Simulation summary

Within r2SCAN+rVV10 shifted to the HSE06 gap, C5H6Br2S5 (space group P-1) is found to have a RI (long-wavelength limit) of 2.18, a high-frequency relative permittivity of 4.74, an index of refraction at 589 nm of 2.39, an optical birefringence (λ → ∞) of 0.772, a birefringence at 589 nm of 1.013 and a photon energy at which the direct absorption coefficient reaches 1 μm⁻¹ of 2.70 eV.

Within r²SCAN, Y2Co2Ag (space group Cmmm) is found to have an elastic tensor component C$_{11}$ of 132 GPa, an elastic tensor component C$_{12}$ of 49.2 GPa, an elastic tensor component C$_{13}$ of 52.8 GPa, an elastic tensor component C$_{22}$ of 125 GPa, an elastic tensor component C$_{23}$ of 48.6 GPa and an elastic tensor component C$_{33}$ of 117 GPa.

Within r²SCAN, YMgRhIr (space group F-43m) is found to have an imaginary part of the dielectric constant due to interband transitions at 0.5 eV of 59, an imaginary part of the dielectric constant due to interband transitions at 0.75 eV of 29, an imaginary part of the dielectric constant due to interband transitions at 1 eV of 29, an imaginary part of the dielectric constant due to interband transitions at 1.25 eV of 27, an imaginary part of the dielectric constant due to interband transitions at 1.5 eV of 19 and an imaginary part of the dielectric constant due to interband transitions at 2 eV of 12.

rhombohedral cesium bismuth cadmium chloride Cs$_{4}$Bi$_{2}$CdCl$_{12}$ (space group R$\bar{3}$m) was studied in r2SCAN+rVV10 shifted to the HSE06 gap, where its RI (long-wavelength limit) equals 1.87, its high-frequency relative permittivity equals 3.49, its index of refraction at 589 nm equals 1.92, its optical birefringence (λ → ∞) equals 0.002, its birefringence at 589 nm equals 0.002 and its reciprocal dispersive power equals 22.

trigonal Cs$_{3}$SrGe$_{2}$Cl$_{9}$ (space group P$\bar{3}$m1) was studied in r2SCAN+rVV10, where its average Cs Bader charge equals 0.89 e, its average Sr Bader charge equals 1.59 e, its average Ge Bader charge equals 1.20 e and its average Cl Bader charge equals -0.74 e.

Within r²SCAN, CaIrGa4 (space group Cmcm) is found to have a plasma energy ħω_p of 4.77 eV, an rms electron group velocity at E$_{F}$ of 6.72 ×10⁵ m/s, an interconnect figure of merit ρλ of 15.3 ×10⁻¹⁶ Ω m², a lowest Drude plasma frequency of 4.00 eV, a highest plasma frequency ω$_{p}$ in any direction of 5.89 eV and a resistivity–mean free path product along the best axis of 10.1 ×10⁻¹⁶ Ω m².

Within r²SCAN, hexagonal protactinium nickel arsenide PaNiAs (space group P$\bar{6}$m2) is found to have an imaginary part of the dielectric constant due to interband transitions at 3 eV of 12 and an imaginary part of the dielectric constant due to interband transitions at 5 eV of 11.

Ti2FeRu (space group Fm-3m) was studied in r²SCAN, where its Ti 3d partial density of states at the Fermi level per eV per Ti atom equals 0.20, its Fe 3d partial density of states at the Fermi level per eV per Fe atom equals 0.15 and its Ru 4d partial density of states at the Fermi level per eV per Ru atom equals 0.088.

Within r²SCAN, BaAl2 (space group Fd-3m) is found to have an average Bader volume of Ba of 26.5 Å^3 and an average Bader volume of Al of 25.2 Å^3.

Within r²SCAN, Fe2NiGa (space group F-43m) (remark: metallic, and in good metals electrons carry most of the heat) is found to have a B/G of 2.13, a longitudinal speed of sound of 5.83 km/s, a sound velocity v$_{T}$ (shear mode) of 3.13 km/s, a mean acoustic wave velocity of 3.50 km/s, a Debye temp. of 458 K and a minimum lattice thermal conductivity κ$_{min}$ of 1.3 W/mK.

Y6CuZn5 (space group Immm) was studied in r²SCAN, where its worst-axis ρ$_{0λ}$ equals 15.2 ×10⁻¹⁶ Ω m².

monoclinic thallium neptunium zirconium sulfide Tl$_{3}$Np$_{2}$ZrS$_{6}$ (space group C2/m) was studied in r2SCAN+rVV10, where its saturation magnetization equals 0.34 T and its spin polarization P at the Fermi energy equals 100 %.

tetragonal cesium lanthanum tantalum oxide CsLaTa$_{2}$O$_{7}$ (space group P4/mmm) was studied in r²SCAN, where its nearest-neighbour Ta–O distance equals 1.78 Å, its nearest-neighbour La–O distance equals 2.69 Å and its nearest-neighbour Cs–O distance equals 3.21 Å.

Within r²SCAN, CeAgNSe (space group P4/nmm) is found to have an average Bader volume of Ag of 18.5 Å^3, an average Bader volume of Ce of 18.0 Å^3, an average Bader volume of N of 12.7 Å^3 and an average Bader volume of Se of 26.6 Å^3.

Within r²SCAN, orthorhombic HfPdGa$_{2}$ intermetallic (space group Cmcm) is found to have an average Bader volume of Hf of 15.0 Å^3, an average Bader volume of Pd of 19.5 Å^3 and an average Bader volume of Ga of 15.7 Å^3.

triclinic Li$_{2}$SeO$_{3}$ (space group P$\bar{1}$) was studied in r2SCAN+SOC, where its E$_{g}$ (r2SCAN+SOC) equals 4.66 eV.